Simulation summary

crystal & space group & case & functional & remark & result \\
\hline
wurtzite AlN(0001) sandwiched between short-circuited Ru(0001) electrodes & - & thickness 16 cation planes, hcp Ru electrodes strained to the film's lattice, abrupt monodomain model & r2SCAN+rVV10 & not checked against measurements & mid-film out-of-plane polarization as a fraction of the bulk value 100 % \\
gaseous AlCl2(OCH2CF3) & - & name: dichloro(2,2,2-trifluoroethoxo)aluminium & G0W0@ωB97X-D3(BJ)//ωB97X-D3(BJ) & not checked against measurements & BE of occupied level 8 (levels counted from the highest, degeneracies grouped) 15.9 eV; BE of occupied level 9 (levels counted from the highest, degeneracies grouped) 16.6 eV; BE of occupied level 10 (levels counted from the highest, degeneracies grouped) 16.6 eV; BE of occupied level 11 (levels counted from the highest, degeneracies grouped) 17.5 eV; BE of occupied level 12 (levels counted from the highest, degeneracies grouped) 17.6 eV; BE of occupied level 13 (levels counted from the highest, degeneracies grouped) 18.3 eV \\
anatase TiO2 with 1 Mg for Ti and 1 W for Ti in 16 formula units & - & lowest arrangement found, stress-free, space group Pmm2, the ideal anatase cell's axes a ≤ b & LDA & not checked against measurements & unit cell parameter a 3.753 Å; lattice parameter b 3.755 Å; c lattice parameter 9.496 Å; volume per f.u. 33.45 Å^3 \\
reaction Ti(CH3CH(CH2)CH3)CpCl2* + H* → TiCpCl2* + CH3CH(CH3)CH3* on Al-terminated Al3Ti(110) & - & - & harmonic transition-state theory on rev-vdW-DF2 & this method missed its lab check on barriers; an adsorbate's ring lies on the surface, and has nearly left its metal & log10 of the forward reaction rate per site in s⁻¹ at unit coverages and 200 °C 4.7; log10 of the forward reaction rate per site in s⁻¹ at unit coverages and 300 °C 6.2; log10 of the forward reaction rate per site in s⁻¹ at unit coverages and 400 °C 7.2 \\
a-InGaZnO$_{4}$ with OH coverage of 6.9 nm⁻² & - & C atom (in C2H7O3Sn; bonded to 3 H and O; one of 2 alike) of the adsorbed product of the step O-Sn(OMe)3* + H2O → O-Sn(OH)(OMe)2* + MeOH (earlier: Sn(OMe)4 monomer binds at O-H and loses OMe as MeOH), adsorbed at an areal density of 0.86/nm² & HSE06 ΔSCF on r2SCAN+rVV10 geometries & its lab check passed, but had no case like this; one small patch, and a learned potential made the glass; the surface is metastable, as it has a lower form; the product may have lower forms & C 1s core-level binding energy (CLBE, from the surface's pre-adsorption vacuum level, aligned to one measured peak) 291.05 eV \\
wurtzite ZnO with Ti on 4.17% of the cation sites and compensating vacancies on 4.17% of the cation sites & - & stress-free, one quasi-random Zn44Ti2O48 cell, lowest unconstrained path found for polarization reversal in 48 formula units & HSE06 on r2SCAN+rVV10 geometries & not checked against measurements & energy barrier for polarization reversal 34.2 meV per formula unit \\
cubic gallium(III) antimonide & No. 216 & vacant Ga site at the Ga-core 30° Shockley partial dislocation, Burgers vector 1/6⟨112⟩, line along ⟨110⟩, glide plane (111), core structure: glide set, with its core atoms paired along the line, one defect per 17.3 Å of line & dielectric-dependent r2SCAN hybrid on r2SCAN geometries & the same calculation in r2SCAN missed its lab check in Si; includes the potential of a charged line, which depends on the cell; an electronic state is unsure & dislocation binding energy with the Fermi level at the middle of the band gap, positive if attractive, defect charge -3 in the bulk and -1 at the dislocation core 1.03 eV \\
MgF$_{2}$(110) facet & - & reaction Mg* + 2 F* + 2 CH3SH(g) → Mg vacancy + Mg(SCH3)2(g) + 2 HF(g) at a top Mg atom (originally bonded to 5 F), simulation cell with a 1.58 nm² cross-section parallel to the surface & rev-vdW-DF2//r2SCAN+rVV10 & r2SCAN+rVV10 missed its lab check on which materials etch & overall energy of reaction per atom etched 6.86 eV \\
amorphous ternary oxide containing indium and gallium in a mole ratio of 1 to 2 & - & O atom (neighbours Ga at 1.88 Å (which has 4 O), Ga at 1.90 Å (4 O), Ga at 1.91 Å (4 O); 2.08 Å from the defect) at an O vacancy (charge +2; the missing O was bonded to 3 Ga; nearest metals Ga at 2.0 Å, Ga at 2.1 Å, Ga at 2.2 Å, In at 3.2 Å and Ga at 3.7 Å), 1 eV smearing, energy calibration from the experimental ZnO peak position & r2SCAN with a full core hole & not checked against measurements; a learned potential made the glass; includes a lasting rearrangement of the glass & σ$_{peak}$ (O K-edge absorption, 1st of 3 peaks) 1.24 Mb; σ$_{peak}$ (O K-edge, 2nd of 3 peaks) 1.09 Mb; σ$_{peak}$ (O K-edge XAS, peak 3 of 3) 0.44 Mb \\
vapor-phase ligand metathesis of AlH(CH$_{3}$)Cl with SiH$_{4}$ giving AlH$_{2}$Cl and SiH$_{3}$CH$_{3}$ & - & - & transition-state theory with Eckart tunneling on ωB97M-V//ωB97X-D3(BJ) & not checked against measurements & log₁₀[k$_{∞}$(100 °C)/(cm³ molec⁻¹ s⁻¹)] -28.9; log₁₀[k$_{∞}$(200 °C)/(cm³ molec⁻¹ s⁻¹)] -25.7; log₁₀[k$_{∞}$(300 °C)/(cm³ molec⁻¹ s⁻¹)] -23.6; log₁₀[k$_{∞}$(400 °C)/(cm³ molec⁻¹ s⁻¹)] -22.1 \\
diffusion of the interstitial B along the coincidence interface of tetragonal MoSi2(110) with Si-terminated 3C-SiC(111) & - & 4:9 surface unit cells, twist angle 0.1°, in-plane strain in SiC of -2% and -2.3% & r²SCAN & this method missed its lab check; an idealized interface & segregation energy of the defect from the MoSi$_{2}$ lattice interior (negative = trapped at the boundary) -1.50 eV \\
one Ne atom on free-standing monolayer 1H-MoS2 with a vacancy of one Mo and all its six S neighbours & - & - & r2SCAN+rVV10 & r2SCAN+rVV10 missed its lab check on the few such cases measured & E$_{ads}$ (physisorption, negative = bound) -0.082 eV \\
dissociation of adsorbed Mo(C$_{6}$H$_{6}$)$_{2}$ into adsorbed Mo(C$_{6}$H$_{6}$) and C$_{6}$H$_{6}$ on the Si-terminated Mo$_{5}$Si$_{3}$(110) surface & - & - & harmonic transition-state theory on rev-vdW-DF2 & this method missed its lab check on barriers; the path may rise further; only an estimate, as no saddle converged & log10(k$_{f}$/s⁻¹) at 200 °C -9.4; log10(k$_{f}$/s⁻¹) at 300 °C -5.4; log10(k$_{f}$/s⁻¹) at 400 °C -2.6; lg(k$_{rev}$/s⁻¹) at 300 °C, site-normalised, unit coverages -24.3; log10 of the probability of reaction per surface impingement from the gas at 300 °C -13.0 \\
hexagonal boron nitride & No. 194 & hexagonal layered structure stretched along [0001], all other stress components relaxed & r2SCAN+rVV10 & - & gap between the layers (at 12.5% tensile strain) 3.671 Å; gap between the layers (at 15% tensile strain) 3.752 Å; gap between the layers (at 17.5% tensile strain) 3.834 Å; gap between the layers (at 20% tensile strain) 3.916 Å \\
hydroxylated α-cristobalite SiO$_{2}$(101) (single silanols, 4.9 OH/nm²) & - & Cl atom (in ClH2NOV; bonded to V) of the adsorbed product of the step O-VOCl2* + NH3 → O-VOCl(NH2)* + HCl (earlier: VOCl3 binds at O-H and loses Cl as HCl), adsorbed at an areal density of 0.61/nm² & PBEsol ΔSCF on r2SCAN+rVV10 geometries & its lab check passed, but had no case like this; the product may have lower forms & Cl 2p3/2 core-level binding energy (CLBE, from the surface's pre-adsorption vacuum level, aligned to one measured peak) 204.93 eV \\
formation of RuH(CH$_{2}$CHCH$_{2}$)$_{2}$I from Ru(CH$_{2}$CHCH$_{2}$)$_{2}$ and HI by gas-phase oxidative addition & - & - & CCSD(T)//ωB97X-D3(BJ) & the same calculation in ωB97M-V missed its lab check on transition metals' reaction enthalpies; a species has a lower, rearranged form & ΔH$_{rxn}$ at 298 K -184.8 kJ mol⁻¹ \\
HCl-adsorbed InP(110) (surface density 8.2 HCl nm⁻², no preadsorbed species) & - & simulation cell with a 1.47 nm² cross-section parallel to the surface & HSE06//r2SCAN+rVV10 & a rebuilt layer, which a real surface needn't reach; r2SCAN+rVV10 missed its lab check on level shifts & HOMO level of the slab's upper half relative to vacuum -6.22 eV; local LUMO energy in the slab's upper half (vacuum level as zero) -3.91 eV \\
bare, unpassivated (10-10) AlN & - & N atom (in C5H16NSi2; bonded to H and 2 Si, and to Al of the surface) of reacted SiMe3(NHSiMe3) (split into C5H16NSi2 (on Al and N) and CH3 (on Al)), adsorbed at an areal density of 0.59/nm² & HSE06 ΔSCF on r2SCAN+rVV10 geometries & not checked against measurements; other products may be lower & core-level N 1s binding-energy shift relative to N bonded to H and 2 Si in gaseous SiMe3(NHSiMe3) 0.89 eV \\
Ta$_{3}$N$_{5}$ (amorphous) & - & reaction Ta-N + H2 → Ta-H + H-N of one molecule with one Ta-N bond, at one 2.2 Å bond selected for low transition-state and product energies, attacked Ta coordinated by 6 N, leaving N by 3 Ta, Ta–N–Ta angles of 94° and 172° to the breaking bond & PBE0-D3(BJ) on r2SCAN+rVV10 geometries & not checked against measurements; a learned potential made the glass; the search is unsure in glasses with a metal & energy of the unreacted molecule adjacent to the bond vs. the isolated molecule and guest-free glass 0.26 eV \\
gallium mononitride & - & As–Fe defect pair (As$_\text{N}$–Fe$_\text{Ga}$), charge +2, spin 5/2, about Cs symmetry, nucleus: Ga with 4 N at 1.93 to 1.96 Å, 3.29 Å from the atom with the most spin, mean of 2 alike & PBEsol on HSE06 geometries & a state with opposed spins is lower; not HSE06's ground state; not a gapped ground state in this method & C$_{Q}$(⁶⁹Ga) -7.57 MHz; atomic spin population (Voronoi partitioning) 0.013 electrons \\
a-Ga$_{2}$O$_{3}$ & - & Ga atom (bonded to 5 O; 2.90 Å from the defect) at interstitial H (charge -1; as a hydroxyl; nearest metals Ga at 2.4 Å, Ga at 2.5 Å, Ga at 2.7 Å, Ga at 2.9 Å and Ga at 3.2 Å) & LAK on r2SCAN geometries & such values missed their lab check; a learned potential made the glass; metals trap two of the electrons; includes a lasting rearrangement of the glass & ⁷¹Ga quadrupolar coupling constant C_Q -15.5 MHz \\
In-Ga-Zn oxide (amorphous, 3:1:2 metal atomic ratio) & - & O atom (bonded to 2 In and 2 Zn; 3.28 Å from the defect) at an O vacancy holding one H (charge -1; as H on metal; the missing O was bonded to 1 In and 2 Zn; nearest metals Zn at 1.8 Å, In at 1.9 Å, Zn at 1.9 Å, In at 3.1 Å and Ga at 3.5 Å) & r²SCAN & not checked against measurements; a learned potential made the glass; it may ionize in a larger cell; metals trap two of the electrons, and in HSE06 such forms are almost never as stable as charge +1; without the cell's charged background, about 0.2 eV higher per unit of positive charge; with the core hole its sign may differ & initial-state chemical shift of the O 1s binding energy from its mean in the defect-free film -0.05 eV; initial-state oxygen 1s core-electron binding energy minus that of the same atom without the defect -0.01 eV \\
transition state for diffusion of B into the Al-terminated θ-CuAl2(001) surface & - & 1.4 B atoms per nm², between the lowest-energy site up to 2.15 Å below the surface and the lowest-energy site 2.15–5 Å below it & rev-vdW-DF2 & - & smaller of the two boron normal-mode frequencies transverse to the reaction path with the host immobilized 401 cm^-1; B local vibrational mode (LVM) frequency, higher of two normal to the migration path, host frozen 604 cm^-1 \\
tetragonal ZnMgSe$_{2}$ & No. 115 & P interstitial defect, chemically ordered alloy & r2SCAN+rVV10 & the spin is unsure; a lower state may be missing & number of unpaired spins in charge state +1 0.0; number of unpaired spins in charge state 0 1; number of unpaired spins in charge state -1 0.0; local magnetic moment on the P atom in charge state 0, within its PAW sphere 0.26 μB \\